Computed values

r²SCAN gives hydrogen interstitial in low-density a-InGaZnO₄ with a density of 5.24 g cm⁻³ (-1 charge state, H–Zn bond lengths 1.64 Å and 1.80 Å, shortest H···O distance 2.69 Å) (remark: a learned potential made the glass; this method's wavenumbers just missed their lab check) a highest harmonic wavenumber of H of 1422 cm-1 and a Bader charge of H of -0.43 e.